Calculated properties

Formula; Functional; Remark; Substitutional P energy relative to the most stable P site there [eV]; Substitutional phosphorus–ruthenium vacancy pair energy relative to the most stable phosphorus state there [eV]; E(P interstitial or interstitialcy) − E(most stable P state there) [eV]
P diffusion in bulk hcp Ru; DFT (r2SCAN); this method missed its lab check; 0.00; 2.30; 3.06